Calculated properties

LAK on r²SCAN geometries gives an O atom (bonded to 4 In at 2.12 to 2.42 Å) in amorphous In-Ga-O with In:Ga = 1:1 (pristine structure from quench run 4) (remark: such values missed their lab check; a learned potential made the glass) a ¹⁷O NMR quadrupolar coupling parameter C_Q of 1.66 MHz.